DFT (PBEsol) run on magnesium cadmium zinc sulfide Mg2CdZnS4 (Pm) finished: calculated lowest direct bandgap = 2.000 eV
r2SCAN+rVV10 run on α-HgI2 (P42/nmc), +2.4% biaxial strain in the (001) plane finished: calculated lowest direct bandgap = 1.285 eV [experiment: unstrained HgI2 (red tetragonal, P42/nmc): band gap 2.1 eV (300 K)]